MnCrTi2 in Fm-3m, No. 225 was studied in DFT (LDA), where its crystal density equals 6.676 g cm⁻³, its mean NN distance equals 2.539 Å, its lattice parameter along the a axis equals 5.864 Å and its mean bond length between the Ti site and its 8 nearest neighbours equals 2.539 Å.
Within revTPSS, Mg3Ga2N4 in C2/c is found to have a hole conductivity effective mass (directional harmonic mean) of 0.349 m_0.